DFT results

HSE06 run on CdSr2RhO5 (space group Immm) finished: calculated band gap = 0.00 eV
HSE06 run on CuMg3O4 (space group R-3m) finished: calculated band gap = 0.00 eV
OFR2 run on Cr2Ru (space group Fd-3m) finished: calculated band gap = 0.00 eV
LDA run on ordered Ba2CaSn0.5Ge0.5Te4 (space group C2/m), +1.5% shear deformation between [001] and [010] finished: calculated band gap = 1.59 eV
B3PW91 run on ScBiO3 (space group Cc), uniaxial strain ∥ [001]: +0.75% finished: calculated band gap = 4.23 eV
N12 run on Ba4Co4SiGe3 (space group I4mm), -1% biaxial strain in the (001) plane finished: calculated band gap = 0.00 eV
HSE06 run on C12H30I4N2 (space group C2/m), 3 GPa finished: calculated band gap = 2.72 eV
r2SCAN run on Fe2Co9Pd (space group P3m1), +2% uniaxial strain along [0001] finished: calculated band gap = 0.00 eV
HSE06 run on Al2B4NAs5 (space group Cm) finished: calculated band gap = 0.62 eV
HSE06 run on double perovskite LiLa2TaO6, 6 GPa finished: calculated band gap = 5.66 eV
r2SCAN run on La12PdAuIn4 (space group P-62m), under biaxial strain of -1.5% in the (0001) plane finished: calculated band gap = 0.00 eV
PBEsol run on RbKNaSb (space group P-6m2) finished: calculated band gap = 0.39 eV
TPSS run on NiAs-type AlAs, uniaxial strain ∥ [0001]: +2% finished: calculated band gap = 0.00 eV [lab value: unstrained AlAs (zincblende, F-43m): band gap = 2.15 eV (298 K)]
DD-r2SCANH run on CdPtF6 (space group P-31c) finished: calculated band gap = 6.80 eV
HSE06 run on Pt2Sn5 (space group R-3m) finished: calculated band gap = 0.00 eV
PBEsol run on V3Co7 (space group C2/m), +1% biaxial strain in the (100) plane finished: calculated band gap = 0.00 eV
N12 run on Hf3Si2 (space group P4/mbm) finished: calculated band gap = 0.00 eV
HSE06 run on BiGaAs2 (space group R3m) finished: calculated band gap = 0.00 eV
DD-r2SCANH run on C2H4P4 (space group Cc) finished: calculated band gap = 4.12 eV
HSE06 run on Ti5Ta (space group P-62m), uniaxial strain ∥ [0001]: -1.2% finished: calculated band gap = 0.00 eV
DD-RSH-CAM run on alpha-WCl6, 6 GPa finished: calculated band gap = 2.46 eV
HSEsol run on Fe5Al3 (space group Im-3m) finished: calculated band gap = 0.00 eV
PBEsol run on Ti2Cr (space group I4/mmm), under biaxial strain of -3% in the (001) plane finished: calculated band gap = 0.00 eV
HSE06 run on La4Pd3Li (space group Pmm2) finished: calculated band gap = 0.00 eV